PBEsol on HSE06 geometries predicts that Si on Zr's site next to Y on Zr's site in monoclinic ZrO2 (P21/c) (charge 0, spin 1/2, about C1 symmetry, nucleus: Zr with 7 O at 2.05 to 2.31 Å, 2.12 Å from the atom with the most spin) (remark: a lower, rearranged state exists; the isotropic part lacks core polarization) has an axial hyperfine parameter b of ⁹¹Zr (defined by A∥ = a + 2b) of -1.88 MHz.
r2SCAN+rVV10 gives HfO2:Gd,Si (antipolar Pbca, Gd = 12.5% of cations, Si = 6.25% of cations, compensating V_O = 3.12% of O sites) (unstressed, disorder represented by a single Hf26Gd4Si2O62 quasirandom cell) a volume/cation of 33.60 Å^3.
rev-vdW-DF2 gives RuCl2(CO)3 adsorbed on Ru(0001) with a precoverage of 3.9 CH3 nm⁻² (lateral cell area: 1.02 nm²) (remark: it may split as it lands) a d_min(Ru_ads-Ru_surf) of 2.67 Å, a nearest surface Ru distance from adsorbate C of 2.05 Å, a nearest surface Ru distance from adsorbate Cl of 2.43 Å, a longest Ru–C bond in the adsorbed species of 2.06 Å, a longest C–O bond in the adsorbed species of 1.20 Å and a longest Ru–Cl bond in the adsorbed species of 2.79 Å.
r2SCAN + one-dimensional multiphonon theory with HSE06 coupling gives the phosphorus–arsenic complex (PC–AsSi) in 4H-carborundum (at the hexagonal C site and the quasi-cubic Si site, total magnetic moment 0 μB (charge +2) and 1 μB (charge +1), metastable state of charge +2) (remark: the same atoms are lower as another defect; one charge is never the lowest (negative U); the pair isn't bound at some charges; from an extrapolated curve; near or past the s-wave limit, so it only shows fast capture; such values missed their lab check badly, and real capture can be far faster) a direct multiphonon-emission cross section for conduction-band electron capture at 300 K, q = +2 of 1e-12 cm².
DFT-HSE06 gives the carbon–germanium complex (C_i–Ge_C) in diamond (carbon) (charge -1, spin 1/2, about Cs symmetry, nucleus: Ge with 5 C at 1.80 to 2.08 Å, part of the defect, 2.43 Å from the atom with the most spin) (remark: the isotropic part lacks core polarization) an a_iso(⁷³Ge) of -1.23 MHz and a ⁷³Ge anisotropic hf coupling A_aniso (A∥ = A_iso + 2A_aniso) of -0.16 MHz.
rev-vdW-DF2 predicts that the band of the antisymmetric C-H stretch of CH3 bonded to Si (6 modes per cell) at the reacting site after the step SiMe3(NMe2) → SiMe3* + NMe2* on Ag(111) (clean) (A_cell = 1.2 nm²) (remark: the product may have lower forms) has a mean bond distance of the stretching bonds of 1.103 Å.
DFT-PBEsol gives the band of the antisymmetric Si-N stretch of NH bonded to two Si (2 modes per cell) at the reacting site before the step N-H* + HfBr4 → N-HfBr3* + HBr on β-Si3N4(0001) with 6.0 NH2 and 6.0 NH per nm² (1.5 nm² cell) (remark: such values missed their lab check in r2SCAN+rVV10; less sure, as it couples to atoms that were held) an intensity-weighted ⟨ν̃_harm⟩ of 930 cm-1.
ωB97X-D3(BJ) gives the transition state for the gas-phase ligand-exchange reaction HfCl4 + In(CH3)3 → Hf(CH3)Cl3 + In(CH3)2Cl (S = 0 pathway, step 2 of 2) a distance between the In and Cl atoms that become bonded in the reaction of 2.47 Å and a Mayer bond index of the In-Cl bond that the reaction creates of 0.59.
DFT-r2SCAN predicts that Mn substituted for Ti at the (101) twin boundary in TiSi2 (C54 structure) (1.24 solute atoms per square nanometre, a-axis shortest, c-axis longest) has a minimum Mn–Si separation of 2.45 Å, a manganese solute charge by Bader partitioning of 0.27 e and a Δδn (normal expansion, relative to clean GB) of -0.06 Å.
LAK on r2SCAN geometries gives GaAlAs2 (P-4m2) doped with cadmium to 6.8×10²⁰ cm⁻³ (6.25% of the aluminum sites) (ordered-alloy model without spin-orbit coupling, periodic arrangement of neutral dopant atoms, undoped bulk r2SCAN cell dimensions) (remark: not checked against measurements) an EV − EF of 0.159 eV and a conduction band minimum relative to the Fermi level of 1.872 eV.
RPBE//r2SCAN+rVV10 predicts that the ligand transfer O* + SOCl2 → O-SOCl* + Cl*, which hands Cl to a top La atom (originally bonded to 6 O) on bare (0001) surface of hexagonal La2O3 (A = 1.20 nm² per surface cell) (remark: not checked against measurements; a lower path may exist) has an E(TS) − E(adsorbed state) of 0.11 eV, an apparent activation barrier relative to the separated reactants of 0.15 eV, an Ea,rev of 1.27 eV and an overall activation energy, taken as the largest climb from any state to a later one of 0.15 eV.
HSE06 on r2SCAN geometries predicts that a Zn atom (bonded to 4 O; 3.81 Å from the defect) (the higher in coupling of 2 such) at an O vacancy (charge 0; the missing O was bonded to 2 Ga and 1 Zn; nearest metals Ga at 1.4 Å, Ga at 1.7 Å, Zn at 2.1 Å, Ga at 3.5 Å and Ga at 3.8 Å) in amorphous Ga-Zn-O with Ga:Zn = 2:1 (remark: such values missed their lab check; a learned potential made the glass) has a ⁶⁷Zn quadrupole coupling constant (C_Q) of 46.7 MHz.
PW6B95-D3(BJ)//ωB97X-D3(BJ) predicts that the gas-phase protolysis MoF6 + CH3SH → Mo(CH3S)F5 + HF (remark: the same calculation in ωB97M-V missed its lab check on transition metals' reaction enthalpies) has a ΔHr(T = 298 K) of 16.8 kJ/mol.
rev-vdW-DF2 gives the band of the bend of OH bonded to Si (mixed with the bend of OH bonded to Ru and Si; Si-O stretch of OH bonded to Si; the higher in wavenumber of 2 such; one mode per cell) at the reacting site before the step O-H* + O-Ru(C5H5)* → (O)2Ru* + CpH (earlier: RuCp2 binds at O-H and loses Cp as CpH) on a-SiO2 (4.1 OH/nm²) (A_cell = 1.5 nm²) (remark: not checked against measurements; one small patch, and a learned potential made the glass) an IR band intensity per simulation cell (electric field along the surface normal) of 0.0 km/mol.
HSE06 (partly with r2SCAN force constants) + T-matrix and Boltzmann transport gives I on Si's site in diamond cubic Si (Fd-3m) (charge +2, 1 unpaired electron, no free-carrier scattering, 1e20 defects/cm³) (remark: the same calculation in r2SCAN missed its lab check on dopants that give free carriers; leaves out scattering by the defect's spin or reorientation; from a small supercell, whose images affect the defect strongly) a κL at 200 K of 77.1 W/(m·K), a κL at 400 K of 47.4 W/(m·K) and a κL at 600 K of 35.3 W/(m·K).
LAK on r2SCAN geometries gives an O atom (bonded to 1 In and 2 Ga; 2.92 Å from the defect) at interstitial H (charge -1; as H on metal; nearest metals In at 1.8 Å, Ga at 2.5 Å, Ga at 2.8 Å, Ga at 2.9 Å and Ga at 3.0 Å) in amorphous In-Ga-O with In:Ga = 2:1 (remark: such values missed their lab check; a learned potential made the glass; usually not the lowest form at this charge; includes a lasting rearrangement of the glass) a C_Q(¹⁷O) of 4.27 MHz.
HSE06 on r2SCAN geometries predicts that an O atom (bonded to 1 In, 2 Ga and 1 Zn; 2.86 Å from the defect) at an O vacancy holding two H (charge 0; as two H on metals; the missing O was bonded to 1 In, 1 Ga and 1 Zn; nearest metals Zn at 1.8 Å, Ga at 2.1 Å, In at 2.6 Å, Ga at 3.1 Å and Ga at 3.2 Å) in amorphous In-Ga-Zn oxide (In:Ga:Zn = 1:2:1) (remark: such values missed their lab check; a learned potential made the glass) has a C_Q(¹⁷O) of 2.75 MHz.
RPBE//rev-vdW-DF2 gives dissociation of adsorbed Si2Cl6 into 2 SiCl3* on Co/Si-terminated CoSi(100) precovered with 3.4 CO nm⁻² (lateral cell area: 1.17 nm²) (remark: any barrier to entering the layer is left out; only an estimate, as no saddle converged) a TS energy vs. gas-phase reactant of 2.22 eV.
DFT-HSE06 gives a boron-for-germanium substitution (BGe) in hexagonal germanium(IV) oxide (remark: not checked against measurements) a classical energy barrier to non-radiative electron capture by the defect in charge state 0 of 0.19 eV and a free-to-bound emission peak (radiative electron capture, initial q = 0) of 1.31 eV.
LAK with a full core hole on r2SCAN geometries predicts that an O atom (neighbours Ga at 1.86 Å (which has 4 O), Zn at 1.96 Å (5 O), In at 2.22 Å (6 O), In at 2.30 Å (5 O); 1.55 Å from the defect) at an O vacancy (charge +2; the missing O was bonded to 3 In and 1 Zn; nearest metals In at 1.8 Å, Zn at 2.2 Å, In at 2.4 Å, In at 2.6 Å and Zn at 3.3 Å) in amorphous InGaZnO4 (cooled at 270 K/ps) (1 eV broadening, energy scale calibrated to ZnO's measured peak) (remark: not checked against measurements; a learned potential made the glass; includes a lasting rearrangement of the glass) has an oxygen K-edge photoabsorption cross section at peak 1 of 2 of 1.21 Mb and an O K-edge XAS peak cross-section (peak 2 of 2) of 0.48 Mb.
rev-vdW-DF2 predicts that an ordered monolayer of the phosphonic acid C8H19O3P (R-PO(OH)2 → RPO3* + H2, R = octyl) on unmodified tantalum (110) (2-molecule cell, 3.72 molecules/nm²) (remark: not checked against measurements) has a per-molecule reaction energy ΔEr (from the uncoated surface and gaseous reactant, ΔEr < 0 favorable) of -4.60 eV, a ΔE_rxn per unit area (vs uncoated surface + gas, negative if exothermic) of -17.1 eV/nm² and a work function Φ of the uncoated substrate of 5.06 eV.
LC-ωPBE-D3(BJ)/SMD//B3LYP-D4 gives the aqueous cleavage of the Si-Si bond of SiH3-SiH3 (a cluster model of silicon) by HF2⁻ (1 further explicit water, etchant at 1 mol/L, associative path) (remark: this method missed its lab check; with so few waters the barrier may be far off) a ΔG‡ at 25 °C (maximum rise in G from the reactants or any prior minimum) of 111.1 kJ/mol and a per-bond log10 TST rate (rate in s⁻¹) for 1 M etchant at T = 25 °C of -6.7.
DFT-r2SCAN gives an O atom (bonded to 3 In; to 4 In without the defect; 3.58 Å from the defect) at an O vacancy with one H 3.8 Å away (charge -1; as H on metal; the missing O was bonded to 3 In; the metals nearest to the vacant site are In at 1.8 Å, In at 1.9 Å, In at 2.2 Å, In at 3.5 Å and In at 3.5 Å) in am-In2O3 (remark: such values missed their lab check; a learned potential made the glass; it may ionize in a larger cell; metals trap two of the electrons, and in HSE06 such forms are almost never as stable as charge +1) a C_Q(¹⁷O) of 3.56 MHz and an electric field gradient asymmetry parameter of 0.27.
DFT-r2SCAN predicts that an O atom (bonded to 2 Ga and 2 Zn; 2.62 Å from the defect) at an O vacancy holding one H (charge +1; as H on metal; the missing O was bonded to 1 Ga and 3 Zn; nearest metals Ga at 1.8 Å, Zn at 2.0 Å, Zn at 2.3 Å, Zn at 2.8 Å and Ga at 3.4 Å) in In-Ga-Zn oxide (amorphous, 1:3:6 metal atomic ratio) (remark: such values missed their lab check; a learned potential made the glass) has a C_Q(¹⁷O) of -2.35 MHz and an electric field gradient asymmetry parameter of 0.55.
DFT-r2SCAN gives germanium diffusion by exchange with a vacancy in trimolybdenum silicide (Mo3Si) (#223) (substituting for Mo, as a complex with a vacant Mo site) (remark: not checked against measurements; an upper bound; activation energies built on it missed their lab check) a migration barrier in all three dimensions of 2.19 eV and an energy of the highest solute–vacancy exchange transition state above the lowest-energy solute–vacancy pair of 0.68 eV.
LAK on r2SCAN geometries gives an O atom (bonded to 3 Ga; to 2 Ga and 1 Zn without the defect; 2.29 Å from the defect) at an O vacancy holding two H (charge +2; as one H on metal and a hydroxyl; the missing O was bonded to 3 Ga; nearest metals Ga at 1.9 Å, Ga at 2.0 Å, Ga at 2.1 Å, Zn at 3.0 Å and Ga at 3.1 Å) in amorphous Ga-Zn-O with Ga:Zn = 5:1 (remark: such values missed their lab check; a learned potential made the glass) a C_Q(¹⁷O) of 6.94 MHz.
r2SCAN+rVV10 predicts that W(110) + 14.2 N/nm² (adsorbed on the bare surface) (A = 0.85 nm² per surface cell) (remark: a rebuilt layer, which a real surface needn't reach; this method missed its lab check on level shifts) has a work function of 4.85 eV and a work-function difference, modified minus unmodified surface of -0.08 eV.
DFT-r2SCAN predicts that aluminum segregated at the Ru(0001)∥O-terminated α-quartz SiO2(0001) coincidence interface (substituting for Ru on the interface plane, one solute atom per 0.82 nm², matched at 13:4 surface cells, rotated by 13.9°, SiO2 strained by -0.9% and -0.9%) (remark: not checked against measurements; an idealized interface, with no sites tried inside the SiO2; may depend strongly on the coverage) has an E_seg vs. substitutional solute in bulk Ru (E_seg < 0: segregation favored) of -1.66 eV.
HSE06 ΔSCF predicts that an In atom (bonded to 5 O at 2.08 to 2.31 Å and 1 S at 2.69 Å; bonded to the added S; 1.1 Å into the amorphous HfO2 from the interface) at an O vacancy with added S (charge +2; 2.6 Å into the amorphous HfO2 from the interface) in a stack of a-HfO2-coated a-In2O3 (remark: atoms' shifts narrowly missed their lab check; one small model of the interface; includes a wider rearrangement of the stack) has a XPS binding-energy shift of In 3d from the same atom's defect-free value of 0.21 eV.
harmonic transition-state theory on optB88-vdW//rev-vdW-DF2 predicts that the reaction N2H4* → 2 NH2* on Ir(211) precovered with 1.6 acac per nm² (1.82 nm² cell, acac: acetylacetonate) (remark: the same calculation in rev-vdW-DF2 missed its lab check on clean surfaces' barriers; the layer has a lower arrangement that the search missed; the layer rearranges into a higher form than its reference, and a lower one may exist; the search may have missed a lower arrangement of the layer) has a log10 of the reverse rate constant in s⁻¹ at 300 °C, per site at unit coverages of -7.4.
RPBE//rev-vdW-DF2 predicts that the reaction Si2H6* → SiH3SiH2* + H* on Mo(110) precovered with 2.3 acac per nm² (1.75 nm² cell, acac: acetylacetonate) (remark: the layer has a lower arrangement that the search missed; further bonds break past the saddle) has a TS energy vs. gas-phase reactant of -0.11 eV.
DD-PBE0 on HSE06 geometries predicts that the zirconium–silicon complex (ZrAl–SiAl) in 2H-aluminium nitride (charge +1, spin 1/2, about C1 symmetry, nucleus: Al with 4 N at 1.87 to 1.92 Å, 2.99 Å from the atom with the most spin) (remark: the isotropic part lacks core polarization) has an isotropic hyperfine parameter a for ²⁷Al of 24.7 MHz and a ²⁷Al anisotropic hyperfine constant b (A∥ = a + 2b) of -0.35 MHz.